First-principles data

With DFT-r2SCAN, we obtain for a H interstitial defect (H_i) in orthorhombic Zr-Pd-Ga compound ZrPdGa2 in Cmcm (remark: in a cell of 16 atoms) a binding energy of an extra hydrogen atom to the host lattice of -0.45 eV and a relaxation volume Ω_rel of an interstitial hydrogen atom of 3.8 Å^3.
Calculations on interstitial H in Cd3Zn2TeSe4 in Imm2 with r2SCAN+rVV10 yield a binding energy of an extra hydrogen atom to the host lattice of -1.85 eV, a relaxation volume Ω_rel of an interstitial hydrogen atom of 0.3 Å^3 and a net cell magnetic moment change ΔM for one added H atom of 1 μ_B.